Simulation summary

At the r²SCAN shifted to the HSE06 gap level, AsIO<sub>5</sub> in No. 9 shows a direct absorption edge (α = 1 μm⁻¹) of 3.96 eV, a calculated absorption onset energy minus bandgap of 0.06 eV, a direct absorption edge (α = 10 μm⁻¹) of 4.23 eV, a linear absorption coefficient (direct transitions, 589 nm) of 0.00 per μm and a η<sub>max</sub> of an ideal 0.5 μm thick solar cell (direct transitions only) of 0.0 %.